Simulation summary

α-quartz SiO2(0001) with a geminal silanol surface concentration of 9.7 × 10¹⁴ cm⁻², N atom (in C12H33HfN4; bonded to H, 2 C and Hf; donating an H bond to O) of reacted Hf(NEtMe)4 (turned into C12H33HfN4 (with H from the slab, on O)), surface coverage 0.70 nm⁻²
functional: r²SCAN ΔSCF on r²SCAN+rVV10 geometries
remark: not checked against measurements; other products may be lower
XPS chemical shift of N 1s referenced to N bonded to 2 C and one Hf in TEMAHf vapor: 2.63 eV
ΔBE_initial-state(N 1s) vs. N bonded to 2 C and Hf in Hf(NEtMe)4(g): 2.69 eV
contribution of final-state effects to the N 1s XPS shift relative to nitrogen bonded to 2 C and Hf in gaseous tetrakis(ethylmethylamido)hafnium: -0.06 eV

β-Si3N4 (0001) with surface densities of 6.0 nm⁻² for NH2 and 6.0 nm⁻² for NH, N atom (in C6H19HfN4; bonded to H, N and Hf; accepting an H bond from N) of the adsorbed product of the step N-Hf(NEtMe)3* + N2H4 → N-Hf(NEtMe)2(NHNH2)* + HNEtMe (earlier: Hf(NEtMe)4 binds at N-H and loses NEtMe as HNEtMe), surface coverage 0.67 nm⁻²
functional: r²SCAN ΔSCF on r²SCAN+rVV10 geometries
remark: not checked against measurements; the product may have lower forms
N 1s core-level shift (CLS) from the line of N with bonds to 2 H and to N in gas-phase N2H4: -3.88 eV
N 1s BE shift due to initial-state effects (ref. N bound to 2 H and N in N2H4 vapour): -1.41 eV
ΔBE_final-state(N 1s) vs. N bonded to 2 H and N in N2H4(g): -2.47 eV